1. bixbyite In2O3, Ge atom occupying an In lattice site adjacent to F in an interstitial position (Ge_In–F_i), charge +1, spin 1/2, on the In site with 6 O at a mean 2.18 Å, about C1 symmetry, nucleus: F with 2 In at 2.10 to 2.14 Å and 1 O at 2.34 Å, part of the defect, 2.34 Å from the atom with the most spin: HSE06 (remark: a lower, rearranged state exists; in a test radical the isotropic part was over 25% off the all-electron value) smallest-magnitude principal value of the ¹⁹F hyperfine tensor -15.8 MHz, ¹⁹F principal hyperfine coupling constant (intermediate in magnitude) -16.9 MHz, largest-magnitude principal value of the ¹⁹F hyperfine tensor 282 MHz, core spin-polarization component of the ¹⁹F isotropic HFCC -68.1 MHz